| compound | symmetry | system | method | result | experiment |
|---|---|---|---|---|---|
| (001)-oriented LiBiF₄ surface | I4₁/a, No. 88 | 11.2 Å thick film | optPBE-vdW | E_vac − E_CBM 3.4 eV | - |
| HfPd₈Al₂ | Immm, No. 71 | - | MS-B86bl | theoretical band gap E_g 0.0 eV | - |
| (010)-oriented Rb₄Au₂O surface | C2/m, No. 12 | 8.7 Å thick film | r2SCAN meta-GGA | E_vac − E_CBM 1.3 eV | - |
| Sr₂ScIr₄Ge₃ | P4̄m2, No. 115 | neutral iridium self-interstitial (Irᵢ), 30 atoms per supercell | DFT (PBEsol) | electronic density of states near the Fermi level (within about 0.4 eV) 0.437 states/eV per atom | - |
| eta-Ti₄Ni₂O | - | hafnium dopant on a titanium site (Hf_Ti) (16-fold site), 1 of 16 replaced | DFT (PBEsol) | cell parameter a 11.23 angstrom; ⟨d_NN⟩ (dopant site, 2-fold coordination) 2.165 angstrom; change in average atomic volume 1.433 % | - |
| ordered ScSbSe₁.₅Te₁.₅ | Cm, No. 8 | - | r2SCAN+D3(BJ) | cell parameter a 19.89 angstrom; unit-cell edge length b 4.063 angstrom; lattice parameter c 7.033 angstrom; mass density 5.609 g cm⁻³; nearest-neighbor distance averaged over all atoms 2.815 angstrom; β angle of the conventional unit cell 96.80 deg | - |
| (110)-oriented B2 UAs surface | - | 7.3 Å thick film | HSEsol | theoretical band gap E_g 0.0 eV | bulk UAs (Fm-3m): band gap 0 eV (a metal, no gap) |
| Zr₅Te₆ | P3̄m1, No. 164 | lanthanum dopant on a zirconium site (La_Zr) (site 1 of 4), 1 of 15 replaced | MACE-MPA-0 (machine-learned potential) | energy of substitution -0.6 eV | - |
| Rb4KI5 | Immm | neutral I vacancy (site 1 of 3), 30-atom cell | r2SCAN meta-GGA | theoretical widest gap in the density of states around E_F 3.537 eV; theoretical HOMO-LUMO gap 0.353 eV | - |
| (112̄0)-oriented BaPdO₃ surface | P6₃mc, No. 186 | 5.7 Å thick film | HSE06 hybrid DFT | valence band maximum below the vacuum level 5.7 eV | - |
| Y₂ScAlO₆ | P2₁/c, No. 14 | - | r2SCAN meta-GGA | formation energy -3.7 eV per atom | - |
| La₆In₂N | - | thin (111)-oriented layer, approximately 12 Å thick, indexed in the ordered unit cell, with Tl on the outermost In sites | DFT (PBEsol) | nearest-neighbor distance averaged over all atoms 2.697 angstrom; geometric thickness (center to center of the outermost atoms) 8.740 angstrom; distance from a substituted site to the nearest host atom in the film 3.503 angstrom | - |
| chalcopyrite AgAlS₂ | I4̄2d, No. 122 | iron dopant on a silver site (Fe_Ag), 1 of 8 replaced | r2SCAN meta-GGA | cell spin magnetic moment 3 μ_B; maximum local spin moment 2.755 μ_B | - |
| Sc₃ZnAl₃Ge₂ | P6̄2m, No. 189 | - | v2-sregTM | electronic density of states near the Fermi level (within about 0.2 eV) 0.491 states/eV per atom | - |
| Co₂PtNi₆ | C2/m, No. 12 | - | PET-OMat-S (machine-learned potential) | compression modulus 191 GPa | - |
| (010)-oriented Sr₂UCu₂S₅ surface | C2/m, No. 12 | 5.9 Å thick film | DFT (PBEsol) | E_vac − E_F 3.5 eV | - |